Calculated properties

## Ta<sub>2</sub>O<sub>5</sub> model cluster TaO(OH)<sub>2</sub>-OTaO(OH)<sub>2</sub> at the third transition state of its tantalum–oxygen bond cleavage by HF in aqueous medium, 4 further explicit waters, etchant at 1 mol/L, a path on which the metal first binds the new group; at this point: Ta-O breaks
B3LYP-D4/C-PCM results
remark: the vibrations don't confirm a saddle
Ta-O distance (bond to the leaving group): 3.120 Å
magnitude of the imaginary frequency: 18 cm-1